Calculated properties

gaseous 4-MeC6H4NH2⁺, doublet, cation of: 4-methylaniline by ωB97X-D3(BJ) → Hirshfeld charge of the NH2 group 0.33 e, lowest partial atomic charge (Hirshfeld) of any carbon not bound to hydrogen 0.08 e, most positive Hirshfeld partial charge on any carbon atom not bound to hydrogen 0.11 e, net charge on each CH group from Hirshfeld population analysis 0.08 e, Hirshfeld charge of the CH3 group 0.15 e, Hirshfeld spin density on the NH2 group 0.28
gaseous 4-ClC6H4NH2, name: 4-chloroaniline by ωB97X-D3(BJ) → Hirshfeld charge of the NH2 group 0.05 e, lowest partial atomic charge (Hirshfeld) of any carbon not bound to hydrogen -0.02 e, most positive Hirshfeld partial charge on any carbon atom not bound to hydrogen 0.04 e, min. signed Hirshfeld charge on one CH unit -0.01 e, max. signed Hirshfeld charge on one CH group 0.01 e, Hirshfeld charge on Cl -0.06 e